DFT results

Calculations on interstitial Cl in HfC in Fm-3m (most stable site, Cl takes a site of C and pushes that atom out, Cl next to 6 Hf and 2 C, host C displaced off the lattice sites, Cl taken from HCl with release of H2) with r²SCAN (remark: not checked against measurements) yield a solution energy (without zero-point energy) of 5.16 eV and a solution energy (with zero-point energy) of 5.17 eV.
With r²SCAN, we obtain for a titanium interstitial defect (Tiᵢ) in zirconium boride ZrB₂ in P6/mmm (remark: not checked against measurements; may not be converged with the cell's size) a solution energy (against bulk Ti) of 10.96 eV.
With r²SCAN, we obtain for beryllium incorporated on the silicon sublattice (Be_Si) in titanium silicide TiSi₂ in Cmcm (the lowest of the inequivalent sites, rich limits set by the pure elements or spontaneous vacancies, ignoring other compounds) (remark: not checked against measurements) a solution energy (Ti-rich, Be from bulk Be) of -0.84 eV and a solution energy (Si-rich, Be from bulk Be) of -0.13 eV.
Calculations on a single interstitial Ru atom in a-La₂Hf₂O₇ (charge +2, Fermi level at mid-gap, mean over cells' lowest sites) with PBEsol on r2SCAN geometries (remark: not checked against measurements; a learned potential made the glass; the glass settled further in some cells) yield a solution energy (against bulk Ru) of 3.06 eV and a solution energy (against a free Ru atom) of -4.71 eV.
Calculations on a carbon interstitial defect (Cᵢ) in tantalum nitride Ta₂N in P3̄1m (most stable site, C takes a site of N and pushes that atom out, C next to 6 Ta, host N displaced off the lattice sites, C taken from CH4 with release of H2) with r²SCAN (remark: not checked against measurements; the lowest interstitial has a host atom off its site, which may take a high barrier to reach; in the undisturbed crystal it would dissolve less, bind to vacancies more strongly and perhaps move faster) yield a solution energy (without zero-point energy) of 1.00 eV and a solution energy (with zero-point energy) of 0.46 eV.
With PBEsol on r2SCAN geometries, we obtain for a single interstitial Rh atom in a-Na₂Si₂O₅ (charge +2, Fermi level at mid-gap, mean over cells' lowest sites) (remark: not checked against measurements; a learned potential made the glass; an electronic state is unsure) a solution energy (against bulk Rh) of 3.16 eV and a solution energy (against a free Rh atom) of -3.51 eV.
With PBEsol on r2SCAN geometries, we obtain for Ge on B's site in TiB2 in P6/mmm (remark: not checked against measurements; may not be converged with the cell's size) a solution energy (against bulk Ge and bulk B) of 4.30 eV.
Calculations on iron incorporated on the silicon sublattice (Fe_Si) in palladium silicide Pd₂Si in P6̄2m (the lowest of the inequivalent sites) with optB86b-vdW on r2SCAN geometries (remark: not checked against measurements) yield a solution energy (against bulk Fe and bulk Si) of 2.19 eV.
Calculations on Ga on Si's site in RhSi in Pnma with optB86b-vdW on r2SCAN geometries (remark: not checked against measurements) yield a solution energy (against bulk Ga and bulk Si) of 0.62 eV.
With r²SCAN, we obtain for P bound to the Ti vacancy in titanium nitride TiN in Fm3̄m (P next to 3 N, including the vacancy's formation, P taken from PH3 with release of H2, removed Ti referred to the pure element) (remark: not checked against measurements) a solution energy (without zero-point energy) of 6.37 eV and a solution energy (with zero-point energy) of 6.20 eV.
Calculations on Be on Al's site in NiAl in Pm-3m (rich limits set by the pure elements or spontaneous vacancies, ignoring other compounds) with RPBE on r2SCAN geometries (remark: not checked against measurements) yield a solution energy (Ni-rich, Be from bulk Be) of -0.52 eV and a solution energy (Al-rich, Be from bulk Be) of 0.52 eV.
With r²SCAN, we obtain for Ge on C's site in WC in P-6m2 (rich limits set by the pure elements or spontaneous vacancies, ignoring other compounds) (remark: not checked against measurements) a solution energy (W-rich, Ge from bulk Ge) of 4.38 eV and a solution energy (C-rich, Ge from bulk Ge) of 4.84 eV.